Simulation summary

Task: estimate the r2SCAN result for Sb(SO₄)F (space group Cc) (element: Sb).
Answer: site-to-site spread in ¹²¹Sb Mössbauer isomer shift (max − min) 0.00 mm/s and ¹²¹Sb Mössbauer quadrupole coupling 17.53 mm/s